Simulation summary

Formula	Space group	System	Method	Remark	Result
tetragonal ZnIn₂SnN₄	I4̄, No. 82	-	PBEsol on HSE06 bands+SOC	-	isotropically averaged electron mobility μe at 300 K 3813 cm²/(V s); mobility of electrons within the basal plane at T = 300 K 3851 cm²/(V s); electron mobility along the c axis at 300 K 3737 cm²/(V s); μh (300 K, directional average) 64.29 cm²/(V s); hole mobility within the (001) plane at 300 K 64.17 cm²/(V s); hole drift mobility μp (∥ c, T = 300 K) 64.53 cm²/(V s)
orthorhombic ScIn₂S₄	Imma, No. 74	-	PET-MAD-S 1.6 (machine-learned potential)	-	B0 61 GPa
rhombohedral ordered Sc₀.₆In₀.₂Ga₀.₂N	R3m, No. 160	-	MS1	-	calculated energy gap 1.58 eV
hexagonal KLaO₂	P6₃/mmc, No. 194	-	DFT-PBEsol	-	B0 70 GPa
KInMoWO8	P3m1	-	HSE06+BSE	-	binding energy E_bind of the lowest momentum-direct exciton 2.526 eV; energy of the first bright exciton 3.924 eV; refractive index n at 589 nm with electron-hole interaction 1.833
orthorhombic Pb₃SiGe₄	Amm2, No. 38	-	DFT-PBEsol	without LO-TO splitting	maximum zone-center phonon frequency (no LO-TO splitting) 300 cm⁻¹
Ruddlesden–Popper Sr₃Ti₂O₇	I4/mmm, No. 139	(001)-plane biaxial strain: -1.6%	DFT-PBEsol	without LO-TO splitting	maximum zone-center phonon frequency (no LO-TO splitting) 666 cm⁻¹
trigonal SrNiSeO₆	P312, No. 149	-	DFT (LDA)	-	volume per atom 11.8 Å³/atom